First-principles data

With rev-vdW-DF2, we obtain for O2(ads) → 2 O(ads) on Ru(10-15) with 8.9 preadsorbed O atoms per nm² (1.35 nm² cell) (remark: the layer rearranges into a higher form than its reference, and a lower one may exist; the search may have missed a lower arrangement of the layer) a transition-state O–O bond length for the bond being broken of 1.71 Å, a ν_imag of the transition state (magnitude, slab frozen) of 503 cm-1, a net Bader charge of the adsorbate at the transition state of -0.82 e and a ZPE(TS) − ZPE(reactant state) of -0.04 eV.
With PBEsol ΔSCF on r2SCAN geometries, we obtain for an N atom (bonded to 6 Ti at 2.08 to 2.15 Å; 3.0 Å from the defect's centre; 1.1 Å into the electrode from the electrode's outer plane that the polarization points away from) at an O vacancy (1.3 Å outside the electrode's outer plane that the polarization points away from) in a stack of o-phase Hf0.5Zr0.5O2 MIM stack (TiN(111) electrodes, O excess of 5.6 atoms nm⁻²) (remark: atoms' shifts narrowly missed their lab check; one small model of the interface; the oxide has a head-to-head domain wall) a ΔBE (N 1s, same atom, with defect minus without) of -0.09 eV, a N 1s initial-state shift referenced to the same atom without the defect of -0.07 eV and a contribution of final-state screening to the nitrogen 1s XPS shift compared with the same atom without the defect of -0.02 eV.
With HSE06 on r2SCAN+rVV10 geometries, we obtain for rock salt AlN with Mg on 8.33% of the cation sites and Ti on 8.33% of the cation sites (stress-free, one quasi-random Al40Mg4Ti4N48 cell) (remark: not checked against measurements) a valence-band-edge shift from the wurtzite phase, referenced to the anions of 0.54 eV and a lowest unoccupied level relative to that of the wurtzite phase, aligned at the anions of -0.25 eV.
With HSE06 on r2SCAN geometries, we obtain for an O atom (bonded to 2 In and 1 Ga; 3.35 Å from the defect) at interstitial H (charge +1; as a hydroxyl; nearest metals Zn at 2.5 Å, Ga at 2.5 Å, In at 2.6 Å, In at 2.8 Å and In at 2.9 Å) in amorphous 3:1:2 indium-gallium-zinc oxide (remark: such values missed their lab check; a learned potential made the glass) a ¹⁷O quadrupole coupling C_Q (eQV_zz/h) of 5.40 MHz.
With harmonic transition-state theory on rev-vdW-DF2, we obtain for the reaction Ti(CH3NCH2)* → Ti* + CH3NCH2* on Si-terminated TiSi(210) (axes b < c < a) (remark: this method missed its lab check on barriers) a log10 of the forward rate coefficient in s⁻¹ at 200 °C of 0.2, a log10 of the forward rate coefficient in s⁻¹ at 300 °C of 2.4, a log10 of the forward rate coefficient in s⁻¹ at 400 °C of 4.0 and a log10 of the reverse rate coefficient in s⁻¹ per surface site at 300 °C, for unit coverages of the reacting species of 9.3.
With r2SCAN+rVV10, we obtain for the reaction O-H* + O-AlCl2* → (O)2AlCl* + HCl (later ligand exchange; following O-H* + AlCl3 → O-AlCl2* + HCl; the grafted Al is bonded to one O and one OH of the surface) on silanol-terminated SiO2(101) in the α-cristobalite structure, α_OH = 4.9 OH/nm² (single silanols only) (1.63 nm² cell) (remark: this method missed its lab check on barriers; a lower path may exist) an activation energy barrier (E_a) of 1.29 eV, a reverse activation energy from the adsorbed products of 0.03 eV and an overall activation energy, largest rise from any state to a later one, with desorption included of 1.48 eV.
Calculations on the gas-phase oxidative addition WCp2 + Si2H6 → W(SiH3)2Cp2 with ωB97X-D3(BJ) yield an entropy of reaction at 298 K and 1 bar of -197.2 J/(mol K) and a ZPE contribution to the enthalpy of reaction of 19.1 kJ/mol.
With DD-RSH-CAM, we obtain for Cr_{Cd} in zinc-blende CdS (remark: this method missed its lab check on levels) a photoluminescence linewidth at 300 K for recombination of a conduction-band electron with the defect in charge state +1 of 0.44 eV.
Calculations on a vacancy of O in monoclinic HfO2 [P21/c] (charge -1, spin 1/2, on the O site with 4 Hf at a mean 2.20 Å, about C1 symmetry, nucleus: Hf with 6 O at 2.05 to 2.25 Å, 3.39 Å from the atom with the most spin) with r2SCAN on HSE06 geometries (remark: hardly checked against measurements for such a metal; the orbital term is left out, and may be large; the isotropic part lacks core polarization) yield an isotropic hyperfine coupling constant of ¹⁷⁷Hf of 52.6 MHz and a dipolar ¹⁷⁷Hf hyperfine coupling constant T (A∥ = a_iso + 2T) of 4.30 MHz.
Calculations on SiCl3N(CH3)2 adsorbed on Si-terminated C49-TiSi2(021) (axes a < c < b) with rev-vdW-DF2 yield an adsorption zero-point energy difference, adsorbed minus free state of 0.02 eV, a q_ads (Bader) of -0.01 e, an adsorbate-induced work function change, one adsorbate per 1.36 nm² of -0.33 eV and a highest adsorbate normal-mode frequency (harmonic approximation) of 3030 cm-1.
Calculations on one impact of a neutral 6.8 eV Xe atom on clean Pt(111) (incident at 45° from the normal, on a line that passes 1.30 Å from Pt at the top and 0.93 Å from Pt at the top, slab at 0 K, depths below the host's highest atom, negative above it) with r2SCAN molecular dynamics (remark: one trajectory, not a mean) yield a projectile kinetic energy E_k at time 128.1 fs of 3.04 eV, a projectile kinetic energy E_k at time 134.1 fs of 2.82 eV, a projectile kinetic energy E_k at time 193.7 fs of 3.46 eV, a projectile kinetic energy E_k at time 250 fs of 3.73 eV, a projectile kinetic energy E_k at time 305.7 fs of 3.67 eV and a projectile kinetic energy E_k at time 361.9 fs of 3.61 eV.
Calculations on a bilayer of WSSe (Se-W-S from the bottom) on MoSSe (Se-Mo-S from the bottom) sliding from AbA BaB to AbA CbC stacking (sites lettered from the bottom, anions in capitals, strained to a common lattice) with rev-vdW-DF2 (remark: not checked against measurements; sensitive to the choice of valence shells) yield an interlayer binding energy for AbA BaB stacking of 23.06 meV Å⁻², an activation energy for sliding away from AbA BaB stacking of 26.13 meV per unit cell, an activation energy per unit area for sliding away from the AbA BaB registry of 2.890 meV Å⁻², a sliding energy barrier from AbA CbC stacking of 4.81 meV per unit cell and a maximum shear stress along the interlayer sliding path out of AbA BaB of 622 MPa.
Calculations on the reaction Mo(N(CH3)2)(NH)* → Mo(HN(CH3)2)N* on Mo/N-terminated β-Mo2N(001) with harmonic transition-state theory on rev-vdW-DF2 (remark: this method missed its lab check on barriers) yield a log10 of the forward rate coefficient in s⁻¹ at 200 °C of -8.3, a log10 of the forward rate coefficient in s⁻¹ at 300 °C of -4.3 and a log10 of the forward rate coefficient in s⁻¹ at 400 °C of -1.6.
Calculations on vacancy-trapped oxygen in Au [Fm-3m] (O next to 3 Au) with r2SCAN+rVV10 on rescaled r2SCAN geometries (remark: not checked against measurements) yield a binding energy E_b between the vacancy and the O interstitial (zero-point vibrations omitted, positive if binding is favourable) of 0.49 eV and a zero-point-corrected vacancy binding energy E_bind of interstitial O (ZPE from r2SCAN, positive when binding is favorable) of 0.50 eV.
Calculations on [MoCl(OH)5]²⁻ in aqueous solution (octahedral, triplet) with ωB97M-V/SMD//B3LYP-D4 with no outer waters yield a HOMO level of -7.594 eV, a lowest virtual orbital energy ε_L (possibly a diffuse state) of 0.711 eV, an implicit solvation energy of -880.1 kJ/mol and an electric dipole moment with respect to the center of mass of 3.21 D.
Calculations on the reaction SiH3SiH2SiH2* → SiH2SiH2* + SiH3* on Si-terminated Mo5Si3(110) with optB88-vdW//rev-vdW-DF2 (remark: the same calculation in rev-vdW-DF2 missed its lab check; a bond is so stretched that an adsorbate may be little more than its pieces) yield an intrinsic activation energy of the surface step, from the adsorbed reactant of 0.12 eV.